{"formula": "aqueous oxidation of the Ge-H bond of GeH(GeH3)2-H (a cluster model of germanium) by H2O2 with NH3", "case": "microsolvated by 3 additional waters, 1 M etchant with its components preassociated, oxidation in a single step", "xc": "ωB97M-V/SMD//B3LYP-D4", "remark": "this method missed its lab check; probably too high, as this functional overestimates saddles with a long O-O bond", "electronic energy of the transition state relative to the separated reactants (Ge-O forms, H-O forms, Ge-H breaks, O-O breaks and H transfer) [kJ/mol]": 101.5}
{"formula": "aqueous Si-Si bond oxidation with H2O2 as the oxidant in the Si(SiH3)(SnH3)(OH)-SiH3 cluster used to model SiGeSn", "case": "3 additional explicit water molecules, 1 M etchant, single-step oxidation", "xc": "ωB97M-V/SMD//B3LYP-D4", "remark": "this method missed its lab check; probably too high, as this functional overestimates saddles with a long O-O bond", "electronic energy of the transition state relative to the separated reactants (2 Si-O bonds form, Si-Si breaks, O-O breaks and 4 H transfers) [kJ/mol]": 74.5}
{"formula": "Ge–H bond oxidation in GeH(GeH3)2-H (Ge cluster model) by aqueous HO2⁻", "case": "1 further explicit water, etchant at 1 mol/L, one-step oxidation", "xc": "ωB97M-V/SMD//B3LYP-D4", "remark": "this method missed its lab check; probably too high, as this functional overestimates saddles with a long O-O bond; with so few waters the separated reactants lie too high, so the etchant seems too reactive", "electronic energy of the transition state relative to the separated reactants (Ge-O forms, H-O forms, Ge-H breaks and O-O breaks) [kJ/mol]": 89.3}
{"formula": "oxidation of the silicon model compound Si(SiH3)3–H at the Si–H bond with AcOOH in water", "case": "3 additional explicit water molecules, 1 M etchant, single-step oxidation", "xc": "ωB97M-V/SMD//B3LYP-D4", "remark": "this method missed its lab check; probably too high, as this functional overestimates saddles with a long O-O bond", "electronic energy of the transition state relative to the separated reactants (Si-O forms, H-O forms, Si-H breaks, O-O breaks and 2 H transfers) [kJ/mol]": 99.2}
{"formula": "the aqueous cleavage of the Si-O bond of Si(CH3)2(OSi(CH3)3)-OSi(CH3)3 by acid hydrolysis with H3O⁺", "case": "3 further explicit waters, etchant at 1 mol/L, direct path with no adduct", "xc": "ωB97M-V/SMD//B3LYP-D4", "remark": "this method missed its lab check; the vibrations don't confirm a saddle; probably too high, as the hydronium must stay beside the bond", "electronic energy of the transition state relative to the separated reactants (Si-O forms, Si-O breaks and H transfer) [kJ/mol]": 21.3}
{"formula": "aqueous oxidation of the Ge-Ge bond of GeH2(GeH3)-GeH3 (a cluster model of germanium) by H2O2 with F⁻", "case": "microsolvated by 3 additional waters, 1 M etchant with its components preassociated, oxidation in a single step", "xc": "ωB97M-V/SMD//B3LYP-D4", "remark": "this method missed its lab check; probably too high, as this functional overestimates saddles with a long O-O bond", "electronic energy of the transition state relative to the separated reactants (2 Ge-O bonds form, Ge-Ge breaks, O-O breaks and 2 H transfers) [kJ/mol]": 128.0}
{"formula": "Hf–N bond breaking by acid (H3O⁺) hydrolysis at an oxidized hafnium nitride surface in water (cluster model: Hf(OH)3-NHHf(OH)3)", "case": "3 more waters included explicitly, 1 mol dm⁻³ etchant, proceeds by hydrolysis", "xc": "ωB97M-V/SMD//B3LYP-D4", "remark": "this method missed its lab check; no saddle was found, so a constrained structure stands in for it; includes the metal's uptake of water; the metal may hold too few waters; forms with a further bridge, which can be much lower, were left out", "transition-state electronic energy for Hf–N bond cleavage relative to separated reactants [kJ/mol]": -195.6}
{"formula": "aqueous cleavage of the Sn-O bond of Sn(OH)3-OSi(OH)3 (a cluster model of a silicate of Sn) by water", "case": "pure-water hydrolysis, 3 explicit water molecules added", "xc": "ωB97M-V/SMD//B3LYP-D4", "remark": "this method missed its lab check; no saddle was found, so a constrained structure stands in for it; includes the metal's uptake of water; the metal may hold too few waters; forms with a further bridge, which can be much lower, were left out", "transition-state electronic energy for Sn–O bond cleavage relative to separated reactants [kJ/mol]": -69.5}
{"formula": "oxidation of the Ge-H bond in the SiGe cluster model GeH2(SiH3)-H by aqueous peracetic acid", "case": "3 additional explicit water molecules, 1 M etchant, single-step oxidation", "xc": "ωB97M-V/SMD//B3LYP-D4", "remark": "this method missed its lab check; probably too high, as this functional overestimates saddles with a long O-O bond", "electronic energy of the transition state relative to the separated reactants (Ge-O forms, H-O forms, Ge-H breaks and O-O breaks) [kJ/mol]": 93.2}
{"formula": "Ge–H bond oxidation in Ge(GeH3)2(OH)-H (Ge cluster model) by aqueous HO2⁻", "case": "3 additional explicit water molecules, 1 M etchant, single-step oxidation", "xc": "ωB97M-V/SMD//B3LYP-D4", "remark": "this method missed its lab check; probably too high, as this functional overestimates saddles with a long O-O bond", "electronic energy of the transition state relative to the separated reactants (Ge-O forms, H-O forms, Ge-H breaks, O-O breaks and 2 H transfers) [kJ/mol]": 81.3}
{"formula": "wet-etch step in which aqueous OH⁻ cleaves SiH3-Cl at the Si-Cl bond", "case": "direct mechanism with no adduct intermediate, 3 additional explicit waters, etchant concentration 1 mol/L", "xc": "ωB97M-V/SMD//B3LYP-D4", "remark": "this method missed its lab check; no saddle was found, so a constrained structure stands in for it", "electronic energy of the transition state relative to the separated reactants (Si-O forms, Si-Cl breaks and H transfer) [kJ/mol]": -17.1}